Computed values

When C1 Nb2 (Pnma, no. 62) is calculated with r2SCAN meta-GGA, the bulk modulus B0 is 238 GPa.
When Ni9 Sb1 Si2 (P4/mmm, no. 123) is calculated with r2SCAN meta-GGA, the bulk modulus B0 is 219 GPa.
We ran r2SCAN meta-GGA on IrAg8 (I4/mmm) and found that its bulk modulus B0 is 121 GPa.
We ran r²SCAN+rVV10 on Ca1 Li1 N1 (Pnma, no. 62) and found that its bulk modulus B0 is 76 GPa.
Experimentally, CuGaS2 (I-42d) has a bulk modulus of 97 GPa (chalcopyrite). When chalcopyrite CuGaS2 (I-42d, no. 122) is calculated with r²SCAN+rVV10, the bulk modulus B0 is 89 GPa.
We ran r2SCAN meta-GGA on SnGeS4 (I-4) and found that its bulk modulus B0 is 19 GPa.
We ran r2SCAN meta-GGA on Be1 O3 Sr2 (C2/c, no. 15) and found that its bulk modulus B0 is 86 GPa.
When K5Sc3F14 (P4/mnc) is calculated with r2SCAN meta-GGA, the bulk modulus B0 is 29 GPa.